First-principles data

We ran optPBE-vdW on a niobium-on-vanadium substitution in VMo₇ in No. 166 (on 1 of 4 sublattice sites) and found that its density of states within about 0.4 eV of the Fermi level is 0.592 states/eV per atom.

When a neutral silver self-interstitial in Ag₁₄GaSn in No. 38 (cell size N_atoms = 32) is calculated with SG4, the density of states within about 0.4 eV of the Fermi level is 0.258 states/eV per atom.

We ran HSE06 hybrid DFT on an indium-on-tin substitution (site 3 of 3) in Ni₅Sn₇ in No. 107 (on 1 of 21 sublattice sites) and found that its density of states within about 0.4 eV of the Fermi level is 0.279 states/eV per atom.

We ran AM05 on an indium-on-yttrium substitution (17-fold site) in YSi₃ in No. 139 (on 1 of 8 sublattice sites) and found that its density of states within about 0.4 eV of the Fermi level is 0.360 states/eV per atom.

When a neutral xenon interstitial defect in Sr₂PtZn₇ in No. 115 (cell size N_atoms = 30) is calculated with HSE06 hybrid DFT, the density of states within about 0.4 eV of the Fermi level is 0.368 states/eV per atom.

We ran HSE06 hybrid DFT on Al substituting for Si (next to 9 Ir and 1 Ni) in Ir3NiSi2 in Pmc21 (1 in 8) and found that its density of states within about 0.4 eV of the Fermi level is 0.392 states/eV per atom.

When a gold-on-iridium substitution in Ca₄Ir in No. 221 (on 1 of 8 sublattice sites) is calculated with vdW-DF2, the density of states within about 0.4 eV of the Fermi level is 0.687 states/eV per atom.

We ran DFT (PBEsol) on a neutral Ti vacancy (site 1 of 3) in Ti4CoCu3 in I4mm (32-atom cell) and found that its density of states within about 0.4 eV of the Fermi level is 0.980 states/eV per atom.

When a lanthanum-on-scandium substitution (14-fold site) in Sc₃CAs in No. 63 (doped with 5.56% lanthanum) is calculated with HSE06 hybrid DFT, the density of states within about 0.4 eV of the Fermi level is 0.528 states/eV per atom.

We ran HSE06 hybrid DFT on neutral antisite titanium on the niobium sublattice (next to 8 Nb) in TiNb₃ in No. 225 (cell size N_atoms = 32) and found that its density of states within about 0.4 eV of the Fermi level is 1.370 states/eV per atom.

We ran DFT (PBEsol) on an yttrium-on-calcium substitution in Sr₂CaCu₂ in No. 127 (on 1 of 6 sublattice sites) and found that its density of states within about 0.4 eV of the Fermi level is 0.662 states/eV per atom.

When UNi₄Zn in No. 216 is calculated with HLE17, the density of states within about 0.4 eV of the Fermi level is 1.881 states/eV per atom.

We ran HSE06 hybrid DFT on a neutral Si vacancy in Pt4GaSi in P4/mmm (24-atom cell) and found that its density of states within about 0.4 eV of the Fermi level is 0.271 states/eV per atom.

When a neutral Ag-on-Ta antisite in Ta2AgAl3 in P63/mmc (36-atom cell) is calculated with r²SCAN+SOC, the density of states within about 0.4 eV of the Fermi level is 0.298 states/eV per atom.

When BeCu₂SiSe₄ in No. 38 is calculated with optPBE-vdW, the density of states within about 0.4 eV of the Fermi level is 0.242 states/eV per atom.

When a tungsten-on-niobium substitution in TaNbRu₄Rh₂ in No. 123 (on 1 of 4 sublattice sites) is calculated with r²SCAN+rVV10, the density of states within about 0.4 eV of the Fermi level is 0.877 states/eV per atom.